Simulation summary

Task: estimate the binary-encounter-Bethe (BEB) theory on G0W0 levels//ωB97X-D3(BJ) result for gaseous MoO2Cl(OEt) (name: chloro(ethoxo)dioxomolybdenum) (remark: not checked against measurements).
Answer: rate coefficient for ionization by electron impact (Maxwell–Boltzmann distribution, k_BT_e = 2 eV) 2e-16 m³/s, rate coefficient for ionization by electron impact (Maxwell–Boltzmann distribution, k_BT_e = 3 eV) 2.2e-15 m³/s, rate coefficient for ionization by electron impact (Maxwell–Boltzmann distribution, k_BT_e = 5 eV) 1.8e-14 m³/s and rate coefficient for ionization by electron impact (Maxwell–Boltzmann distribution, k_BT_e = 10 eV) 1.1e-13 m³/s

Task: estimate the binary-encounter-Bethe (BEB) theory on G0W0 levels//ωB97X-D3(BJ) result for gaseous WO2(OMe) (name: methoxodioxotungsten) (remark: not checked against measurements).
Answer: rate coefficient for ionization by electron impact (Maxwell–Boltzmann distribution, k_BT_e = 2 eV) 2.2e-16 m³/s, rate coefficient for ionization by electron impact (Maxwell–Boltzmann distribution, k_BT_e = 3 eV) 2e-15 m³/s, rate coefficient for ionization by electron impact (Maxwell–Boltzmann distribution, k_BT_e = 5 eV) 1.4e-14 m³/s and rate coefficient for ionization by electron impact (Maxwell–Boltzmann distribution, k_BT_e = 10 eV) 7.8e-14 m³/s

Q: What does binary-encounter-Bethe (BEB) theory on G0W0 levels//ωB97X-D3(BJ) give for gaseous MgCl(NH2) (name: amidochloromagnesium) (remark: not checked against measurements)?
A: The rate coefficient for ionization by electron impact (Maxwell–Boltzmann distribution, k_BT_e = 2 eV) is 3.2e-16 m³/s, the rate coefficient for ionization by electron impact (Maxwell–Boltzmann distribution, k_BT_e = 3 eV) is 2.5e-15 m³/s, the rate coefficient for ionization by electron impact (Maxwell–Boltzmann distribution, k_BT_e = 5 eV) is 1.5e-14 m³/s and the rate coefficient for ionization by electron impact (Maxwell–Boltzmann distribution, k_BT_e = 10 eV) is 7.3e-14 m³/s.

Q: What does binary-encounter-Bethe (BEB) theory on G0W0 levels//ωB97X-D3(BJ) give for gaseous N2F2 (name: difluorodiazene) (remark: not checked against measurements)?
A: The rate coefficient for ionization by electron impact (Maxwell–Boltzmann distribution, k_BT_e = 2 eV) is 1.6e-17 m³/s, the rate coefficient for ionization by electron impact (Maxwell–Boltzmann distribution, k_BT_e = 3 eV) is 2.5e-16 m³/s, the rate coefficient for ionization by electron impact (Maxwell–Boltzmann distribution, k_BT_e = 5 eV) is 2.8e-15 m³/s and the rate coefficient for ionization by electron impact (Maxwell–Boltzmann distribution, k_BT_e = 10 eV) is 2.2e-14 m³/s.

Task: estimate the binary-encounter-Bethe (BEB) theory on G0W0 levels//ωB97X-D3(BJ) result for gaseous GeMe3(CF3) (name: trimethyl(trifluoromethyl)germane) (remark: not checked against measurements).
Answer: rate coefficient for ionization by electron impact (Maxwell–Boltzmann distribution, k_BT_e = 2 eV) 2e-16 m³/s, rate coefficient for ionization by electron impact (Maxwell–Boltzmann distribution, k_BT_e = 3 eV) 2e-15 m³/s, rate coefficient for ionization by electron impact (Maxwell–Boltzmann distribution, k_BT_e = 5 eV) 1.6e-14 m³/s and rate coefficient for ionization by electron impact (Maxwell–Boltzmann distribution, k_BT_e = 10 eV) 1e-13 m³/s

Q: What does binary-encounter-Bethe (BEB) theory on G0W0 levels//ωB97X-D3(BJ) give for gaseous BCl(OH) (name: chloro(hydroxo)boron) (remark: not checked against measurements)?
A: The rate coefficient for ionization by electron impact (Maxwell–Boltzmann distribution, k_BT_e = 2 eV) is 1.8e-16 m³/s, the rate coefficient for ionization by electron impact (Maxwell–Boltzmann distribution, k_BT_e = 3 eV) is 1.4e-15 m³/s, the rate coefficient for ionization by electron impact (Maxwell–Boltzmann distribution, k_BT_e = 5 eV) is 9.1e-15 m³/s and the rate coefficient for ionization by electron impact (Maxwell–Boltzmann distribution, k_BT_e = 10 eV) is 4.8e-14 m³/s.

Q: What does binary-encounter-Bethe (BEB) theory on G0W0 levels//ωB97X-D3(BJ) give for gaseous GeH2(thf) (name: dihydrido(tetrahydrofuran)germanium) (remark: not checked against measurements)?
A: The rate coefficient for ionization by electron impact (Maxwell–Boltzmann distribution, k_BT_e = 2 eV) is 9.7e-16 m³/s, the rate coefficient for ionization by electron impact (Maxwell–Boltzmann distribution, k_BT_e = 3 eV) is 5.8e-15 m³/s, the rate coefficient for ionization by electron impact (Maxwell–Boltzmann distribution, k_BT_e = 5 eV) is 3e-14 m³/s and the rate coefficient for ionization by electron impact (Maxwell–Boltzmann distribution, k_BT_e = 10 eV) is 1.4e-13 m³/s.

Q: What does binary-encounter-Bethe (BEB) theory on G0W0 levels//ωB97X-D3(BJ) give for gaseous HfPhCl3 (name: trichloro(phenyl)hafnium) (remark: not checked against measurements)?
A: The rate coefficient for ionization by electron impact (Maxwell–Boltzmann distribution, k_BT_e = 2 eV) is 7e-16 m³/s, the rate coefficient for ionization by electron impact (Maxwell–Boltzmann distribution, k_BT_e = 3 eV) is 5.9e-15 m³/s, the rate coefficient for ionization by electron impact (Maxwell–Boltzmann distribution, k_BT_e = 5 eV) is 3.9e-14 m³/s and the rate coefficient for ionization by electron impact (Maxwell–Boltzmann distribution, k_BT_e = 10 eV) is 2e-13 m³/s.

Q: What does binary-encounter-Bethe (BEB) theory on G0W0 levels//ωB97X-D3(BJ) give for gaseous OsOCl2 (name: dichlorooxoosmium) (remark: not checked against measurements)?
A: The rate coefficient for ionization by electron impact (Maxwell–Boltzmann distribution, k_BT_e = 2 eV) is 3.7e-16 m³/s, the rate coefficient for ionization by electron impact (Maxwell–Boltzmann distribution, k_BT_e = 3 eV) is 2.9e-15 m³/s, the rate coefficient for ionization by electron impact (Maxwell–Boltzmann distribution, k_BT_e = 5 eV) is 1.9e-14 m³/s and the rate coefficient for ionization by electron impact (Maxwell–Boltzmann distribution, k_BT_e = 10 eV) is 9.7e-14 m³/s.

Task: estimate the binary-encounter-Bethe (BEB) theory on G0W0 levels//ωB97X-D3(BJ) result for gaseous POI2 (name: diiodooxophosphorus) (remark: not checked against measurements).
Answer: rate coefficient for ionization by electron impact (Maxwell–Boltzmann distribution, k_BT_e = 2 eV) 6.1e-16 m³/s, rate coefficient for ionization by electron impact (Maxwell–Boltzmann distribution, k_BT_e = 3 eV) 4.6e-15 m³/s, rate coefficient for ionization by electron impact (Maxwell–Boltzmann distribution, k_BT_e = 5 eV) 2.7e-14 m³/s and rate coefficient for ionization by electron impact (Maxwell–Boltzmann distribution, k_BT_e = 10 eV) 1.2e-13 m³/s

Task: estimate the binary-encounter-Bethe (BEB) theory on G0W0 levels//ωB97X-D3(BJ) result for gaseous Ru(acac)(CO)2 (name: (acetylacetonato)dicarbonylruthenium) (remark: not checked against measurements).
Answer: rate coefficient for ionization by electron impact (Maxwell–Boltzmann distribution, k_BT_e = 2 eV) 9e-16 m³/s, rate coefficient for ionization by electron impact (Maxwell–Boltzmann distribution, k_BT_e = 3 eV) 6.2e-15 m³/s, rate coefficient for ionization by electron impact (Maxwell–Boltzmann distribution, k_BT_e = 5 eV) 3.7e-14 m³/s and rate coefficient for ionization by electron impact (Maxwell–Boltzmann distribution, k_BT_e = 10 eV) 1.9e-13 m³/s

Q: What does binary-encounter-Bethe (BEB) theory on G0W0 levels//ωB97X-D3(BJ) give for gaseous Zn(NCO)2 (name: bis(isocyanato)zinc) (remark: not checked against measurements)?
A: The rate coefficient for ionization by electron impact (Maxwell–Boltzmann distribution, k_BT_e = 2 eV) is 1.4e-16 m³/s, the rate coefficient for ionization by electron impact (Maxwell–Boltzmann distribution, k_BT_e = 3 eV) is 1.4e-15 m³/s, the rate coefficient for ionization by electron impact (Maxwell–Boltzmann distribution, k_BT_e = 5 eV) is 1.1e-14 m³/s and the rate coefficient for ionization by electron impact (Maxwell–Boltzmann distribution, k_BT_e = 10 eV) is 6.4e-14 m³/s.

Q: What does binary-encounter-Bethe (BEB) theory on G0W0 levels//ωB97X-D3(BJ) give for gaseous B(OH2) (name: aquaboron) (remark: not checked against measurements)?
A: The rate coefficient for ionization by electron impact (Maxwell–Boltzmann distribution, k_BT_e = 2 eV) is 9.7e-16 m³/s, the rate coefficient for ionization by electron impact (Maxwell–Boltzmann distribution, k_BT_e = 3 eV) is 4.2e-15 m³/s, the rate coefficient for ionization by electron impact (Maxwell–Boltzmann distribution, k_BT_e = 5 eV) is 1.6e-14 m³/s and the rate coefficient for ionization by electron impact (Maxwell–Boltzmann distribution, k_BT_e = 10 eV) is 5.4e-14 m³/s.

Task: estimate the binary-encounter-Bethe (BEB) theory on G0W0 levels//ωB97X-D3(BJ) result for gaseous Sr(C5Me5)2 (name: bis(pentamethylcyclopentadienyl)strontium) (remark: not checked against measurements).
Answer: rate coefficient for ionization by electron impact (Maxwell–Boltzmann distribution, k_BT_e = 2 eV) 3.9e-15 m³/s, rate coefficient for ionization by electron impact (Maxwell–Boltzmann distribution, k_BT_e = 3 eV) 2.1e-14 m³/s, rate coefficient for ionization by electron impact (Maxwell–Boltzmann distribution, k_BT_e = 5 eV) 1.1e-13 m³/s and rate coefficient for ionization by electron impact (Maxwell–Boltzmann distribution, k_BT_e = 10 eV) 4.7e-13 m³/s

Q: What does binary-encounter-Bethe (BEB) theory on Hartree-Fock orbitals with an ωB97M-V threshold give for gaseous MoCl5(thf) (name: pentachloro(tetrahydrofuran)molybdenum) (remark: not checked against measurements; its ionization threshold is unsure)?
A: The rate coefficient for ionization by electron impact (Maxwell–Boltzmann distribution, k_BT_e = 2 eV) is 4.4e-16 m³/s, the rate coefficient for ionization by electron impact (Maxwell–Boltzmann distribution, k_BT_e = 3 eV) is 4.3e-15 m³/s, the rate coefficient for ionization by electron impact (Maxwell–Boltzmann distribution, k_BT_e = 5 eV) is 3.3e-14 m³/s and the rate coefficient for ionization by electron impact (Maxwell–Boltzmann distribution, k_BT_e = 10 eV) is 1.9e-13 m³/s.

Q: What does binary-encounter-Bethe (BEB) theory on G0W0 levels//ωB97X-D3(BJ) give for gaseous OsH (name: osmium monohydride) (remark: not checked against measurements)?
A: The rate coefficient for ionization by electron impact (Maxwell–Boltzmann distribution, k_BT_e = 2 eV) is 8.1e-16 m³/s, the rate coefficient for ionization by electron impact (Maxwell–Boltzmann distribution, k_BT_e = 3 eV) is 4.5e-15 m³/s, the rate coefficient for ionization by electron impact (Maxwell–Boltzmann distribution, k_BT_e = 5 eV) is 2.1e-14 m³/s and the rate coefficient for ionization by electron impact (Maxwell–Boltzmann distribution, k_BT_e = 10 eV) is 7.8e-14 m³/s.

Q: What does binary-encounter-Bethe (BEB) theory on Hartree-Fock orbitals with an ωB97M-V threshold give for gaseous NbF5(SMe2) (name: (dimethyl sulfide)pentafluoroniobium) (remark: not checked against measurements)?
A: The rate coefficient for ionization by electron impact (Maxwell–Boltzmann distribution, k_BT_e = 2 eV) is 1.3e-16 m³/s, the rate coefficient for ionization by electron impact (Maxwell–Boltzmann distribution, k_BT_e = 3 eV) is 1.3e-15 m³/s, the rate coefficient for ionization by electron impact (Maxwell–Boltzmann distribution, k_BT_e = 5 eV) is 1.1e-14 m³/s and the rate coefficient for ionization by electron impact (Maxwell–Boltzmann distribution, k_BT_e = 10 eV) is 7.5e-14 m³/s.

Q: What does binary-encounter-Bethe (BEB) theory on Hartree-Fock orbitals with an ωB97M-V threshold give for gaseous TeCl(OSiMe3) (name: chloro(trimethylsiloxo)tellurium) (remark: not checked against measurements)?
A: The rate coefficient for ionization by electron impact (Maxwell–Boltzmann distribution, k_BT_e = 2 eV) is 6.8e-16 m³/s, the rate coefficient for ionization by electron impact (Maxwell–Boltzmann distribution, k_BT_e = 3 eV) is 4.7e-15 m³/s, the rate coefficient for ionization by electron impact (Maxwell–Boltzmann distribution, k_BT_e = 5 eV) is 2.9e-14 m³/s and the rate coefficient for ionization by electron impact (Maxwell–Boltzmann distribution, k_BT_e = 10 eV) is 1.4e-13 m³/s.

Task: estimate the binary-encounter-Bethe (BEB) theory on Hartree-Fock orbitals with an ωB97M-V threshold result for gaseous SbH(NEtMe)2 (name: bis(ethylmethylamido)hydridoantimony) (remark: not checked against measurements).
Answer: rate coefficient for ionization by electron impact (Maxwell–Boltzmann distribution, k_BT_e = 2 eV) 9.2e-16 m³/s, rate coefficient for ionization by electron impact (Maxwell–Boltzmann distribution, k_BT_e = 3 eV) 6.1e-15 m³/s, rate coefficient for ionization by electron impact (Maxwell–Boltzmann distribution, k_BT_e = 5 eV) 3.6e-14 m³/s and rate coefficient for ionization by electron impact (Maxwell–Boltzmann distribution, k_BT_e = 10 eV) 1.8e-13 m³/s

Q: What does binary-encounter-Bethe (BEB) theory on G0W0 levels//ωB97X-D3(BJ) give for gaseous RuOCl2 (name: dichlorooxoruthenium) (remark: not checked against measurements; a ground state's spin is unsure)?
A: The rate coefficient for ionization by electron impact (Maxwell–Boltzmann distribution, k_BT_e = 2 eV) is 2.8e-16 m³/s, the rate coefficient for ionization by electron impact (Maxwell–Boltzmann distribution, k_BT_e = 3 eV) is 2.5e-15 m³/s, the rate coefficient for ionization by electron impact (Maxwell–Boltzmann distribution, k_BT_e = 5 eV) is 1.7e-14 m³/s and the rate coefficient for ionization by electron impact (Maxwell–Boltzmann distribution, k_BT_e = 10 eV) is 9.1e-14 m³/s.

Task: estimate the binary-encounter-Bethe (BEB) theory on G0W0 levels//ωB97X-D3(BJ) result for gaseous GaBr3(thf) (name: tribromo(tetrahydrofuran)gallium) (remark: not checked against measurements).
Answer: rate coefficient for ionization by electron impact (Maxwell–Boltzmann distribution, k_BT_e = 2 eV) 8e-16 m³/s, rate coefficient for ionization by electron impact (Maxwell–Boltzmann distribution, k_BT_e = 3 eV) 6.6e-15 m³/s, rate coefficient for ionization by electron impact (Maxwell–Boltzmann distribution, k_BT_e = 5 eV) 4.1e-14 m³/s and rate coefficient for ionization by electron impact (Maxwell–Boltzmann distribution, k_BT_e = 10 eV) 2e-13 m³/s

Q: What does binary-encounter-Bethe (BEB) theory on Hartree-Fock orbitals with an ωB97M-V threshold give for gaseous TiCl2I (name: dichloroiodotitanium) (remark: not checked against measurements; its ionization threshold is unsure)?
A: The rate coefficient for ionization by electron impact (Maxwell–Boltzmann distribution, k_BT_e = 2 eV) is 3.8e-16 m³/s and the rate coefficient for ionization by electron impact (Maxwell–Boltzmann distribution, k_BT_e = 3 eV) is 3.3e-15 m³/s.

Q: What does binary-encounter-Bethe (BEB) theory on Hartree-Fock orbitals with an ωB97M-V threshold give for gaseous GaMe3(py) (name: trimethyl(pyridine)gallium) (remark: not checked against measurements)?
A: The rate coefficient for ionization by electron impact (Maxwell–Boltzmann distribution, k_BT_e = 2 eV) is 7e-16 m³/s, the rate coefficient for ionization by electron impact (Maxwell–Boltzmann distribution, k_BT_e = 3 eV) is 5.2e-15 m³/s, the rate coefficient for ionization by electron impact (Maxwell–Boltzmann distribution, k_BT_e = 5 eV) is 3.2e-14 m³/s and the rate coefficient for ionization by electron impact (Maxwell–Boltzmann distribution, k_BT_e = 10 eV) is 1.6e-13 m³/s.

Task: estimate the binary-encounter-Bethe (BEB) theory on G0W0 levels//ωB97X-D3(BJ) result for gaseous RhH(CO)4 (name: tetracarbonylhydridorhodium) (remark: not checked against measurements).
Answer: rate coefficient for ionization by electron impact (Maxwell–Boltzmann distribution, k_BT_e = 2 eV) 4.6e-16 m³/s, rate coefficient for ionization by electron impact (Maxwell–Boltzmann distribution, k_BT_e = 3 eV) 3.3e-15 m³/s, rate coefficient for ionization by electron impact (Maxwell–Boltzmann distribution, k_BT_e = 5 eV) 2.1e-14 m³/s and rate coefficient for ionization by electron impact (Maxwell–Boltzmann distribution, k_BT_e = 10 eV) 1.1e-13 m³/s

Q: What does binary-encounter-Bethe (BEB) theory on G0W0 levels//ωB97X-D3(BJ) give for gaseous CHF2 (name: difluoromethyl radical) (remark: not checked against measurements)?
A: The rate coefficient for ionization by electron impact (Maxwell–Boltzmann distribution, k_BT_e = 2 eV) is 4e-17 m³/s, the rate coefficient for ionization by electron impact (Maxwell–Boltzmann distribution, k_BT_e = 3 eV) is 3.6e-16 m³/s, the rate coefficient for ionization by electron impact (Maxwell–Boltzmann distribution, k_BT_e = 5 eV) is 2.9e-15 m³/s and the rate coefficient for ionization by electron impact (Maxwell–Boltzmann distribution, k_BT_e = 10 eV) is 2e-14 m³/s.

Q: What does binary-encounter-Bethe (BEB) theory on G0W0 levels//ωB97X-D3(BJ) give for gaseous Y(NH2)(OEt)2 (name: amidodiethoxoyttrium) (remark: not checked against measurements)?
A: The rate coefficient for ionization by electron impact (Maxwell–Boltzmann distribution, k_BT_e = 2 eV) is 7.3e-16 m³/s, the rate coefficient for ionization by electron impact (Maxwell–Boltzmann distribution, k_BT_e = 3 eV) is 5.4e-15 m³/s, the rate coefficient for ionization by electron impact (Maxwell–Boltzmann distribution, k_BT_e = 5 eV) is 3.3e-14 m³/s and the rate coefficient for ionization by electron impact (Maxwell–Boltzmann distribution, k_BT_e = 10 eV) is 1.7e-13 m³/s.

Task: estimate the binary-encounter-Bethe (BEB) theory on G0W0 levels//ωB97X-D3(BJ) result for gaseous AsH(OH) (name: hydrido(hydroxo)arsenic) (remark: not checked against measurements).
Answer: rate coefficient for ionization by electron impact (Maxwell–Boltzmann distribution, k_BT_e = 2 eV) 2.9e-16 m³/s, rate coefficient for ionization by electron impact (Maxwell–Boltzmann distribution, k_BT_e = 3 eV) 1.9e-15 m³/s, rate coefficient for ionization by electron impact (Maxwell–Boltzmann distribution, k_BT_e = 5 eV) 1.1e-14 m³/s and rate coefficient for ionization by electron impact (Maxwell–Boltzmann distribution, k_BT_e = 10 eV) 4.9e-14 m³/s

Task: estimate the binary-encounter-Bethe (BEB) theory on G0W0 levels//ωB97X-D3(BJ) result for gaseous Re(O)Me (name: methyloxorhenium) (remark: not checked against measurements).
Answer: rate coefficient for ionization by electron impact (Maxwell–Boltzmann distribution, k_BT_e = 2 eV) 6.4e-16 m³/s, rate coefficient for ionization by electron impact (Maxwell–Boltzmann distribution, k_BT_e = 3 eV) 3.8e-15 m³/s, rate coefficient for ionization by electron impact (Maxwell–Boltzmann distribution, k_BT_e = 5 eV) 2e-14 m³/s and rate coefficient for ionization by electron impact (Maxwell–Boltzmann distribution, k_BT_e = 10 eV) 8.7e-14 m³/s

Q: What does binary-encounter-Bethe (BEB) theory on G0W0 levels//ωB97X-D3(BJ) give for gaseous Sc(SiH3)Cl2 (name: dichloro(silyl)scandium) (remark: not checked against measurements)?
A: The rate coefficient for ionization by electron impact (Maxwell–Boltzmann distribution, k_BT_e = 2 eV) is 4.5e-16 m³/s, the rate coefficient for ionization by electron impact (Maxwell–Boltzmann distribution, k_BT_e = 3 eV) is 3.8e-15 m³/s, the rate coefficient for ionization by electron impact (Maxwell–Boltzmann distribution, k_BT_e = 5 eV) is 2.5e-14 m³/s and the rate coefficient for ionization by electron impact (Maxwell–Boltzmann distribution, k_BT_e = 10 eV) is 1.2e-13 m³/s.

Task: estimate the binary-encounter-Bethe (BEB) theory on G0W0 levels//ωB97X-D3(BJ) result for gaseous Bi(SH)3 (name: tris(sulfanyl)bismuth) (remark: not checked against measurements).
Answer: rate coefficient for ionization by electron impact (Maxwell–Boltzmann distribution, k_BT_e = 2 eV) 9.2e-16 m³/s, rate coefficient for ionization by electron impact (Maxwell–Boltzmann distribution, k_BT_e = 3 eV) 6.5e-15 m³/s, rate coefficient for ionization by electron impact (Maxwell–Boltzmann distribution, k_BT_e = 5 eV) 3.6e-14 m³/s and rate coefficient for ionization by electron impact (Maxwell–Boltzmann distribution, k_BT_e = 10 eV) 1.6e-13 m³/s

Task: estimate the binary-encounter-Bethe (BEB) theory on G0W0 levels//ωB97X-D3(BJ) result for gaseous Si(SiH3)Cl2 (name: dichloro(silyl)silicon) (remark: not checked against measurements).
Answer: rate coefficient for ionization by electron impact (Maxwell–Boltzmann distribution, k_BT_e = 2 eV) 4.3e-16 m³/s, rate coefficient for ionization by electron impact (Maxwell–Boltzmann distribution, k_BT_e = 3 eV) 3.5e-15 m³/s, rate coefficient for ionization by electron impact (Maxwell–Boltzmann distribution, k_BT_e = 5 eV) 2.2e-14 m³/s and rate coefficient for ionization by electron impact (Maxwell–Boltzmann distribution, k_BT_e = 10 eV) 1.1e-13 m³/s

Task: estimate the binary-encounter-Bethe (BEB) theory on Hartree-Fock orbitals with an ωB97M-V threshold result for gaseous GaO (name: gallium monoxide) (remark: not checked against measurements).
Answer: rate coefficient for ionization by electron impact (Maxwell–Boltzmann distribution, k_BT_e = 2 eV) 1.6e-16 m³/s, rate coefficient for ionization by electron impact (Maxwell–Boltzmann distribution, k_BT_e = 3 eV) 1.3e-15 m³/s, rate coefficient for ionization by electron impact (Maxwell–Boltzmann distribution, k_BT_e = 5 eV) 7.6e-15 m³/s and rate coefficient for ionization by electron impact (Maxwell–Boltzmann distribution, k_BT_e = 10 eV) 3.6e-14 m³/s